When Ga$_2$B$_4$AsSb$_5$ (Pmm2) is calculated with MACE-MPA-0 (machine-learned potential), the formation energy is 0.24 eV per atom.
We ran PET-OMat-S (machine-learned potential) on Pd$_6$CoIn$_2$ (C2/m) (remark: without LO-TO splitting) and found that its maximum zone-center phonon frequency (no LO-TO splitting) is 186 cm-1.
We ran r2SCAN on Sr3Sc2O7 (I4/mmm) (-0.75% biaxial strain in the (001) plane) and found that its theoretical electronic band gap is 0.00 eV.
When ZrPtSb (Pnma) is calculated with r2SCAN (remark: doubtful: it relaxed to a cell whose proportions differ from the given one's by over 8%), the frequency of the lowest Γ-point optical mode (negative values denote imaginary frequencies) is 44.49 cm-1.
We ran MACE-MPA-0 (machine-learned potential) on Ta$_4$Mn (I4/m) and found that its G$_H$ is 68.62 GPa, its Young's modulus (Voigt–Reuss–Hill average) is 187.7 GPa, its elastic stiffness constant C$_{11}$ is 315.2 GPa, its elastic stiffness constant C$_{12}$ is 180.5 GPa, its elastic stiffness constant C$_{13}$ is 199.8 GPa and its elastic stiffness constant C$_{33}$ is 345.6 GPa.
We ran HSE06 on MgMnCoPt (P-42m) (+2% biaxial strain in the (100) plane) (remark: doubtful: the cells may be in different spin or electronic states, so their differences needn't come from the stated change) and found that its electron spin polarization in an energy window around E$_F$ is -33.99 %, its strain energy E$_s$ is 4.231 meV per atom and its mean in-plane stress (negative in compression) is 1.785 GPa.
When Rh$_8$Li$_3$ZnGe$_4$ (I4/mmm) is calculated with PBEsol, the formation energy is -0.50 eV per atom.
When Ta$_5$W$_2$ (C2/m) is calculated with vdW-DF3-opt2, the electronic density of states near the Fermi level (within about 0.2 eV) is 0.931 states/eV per atom.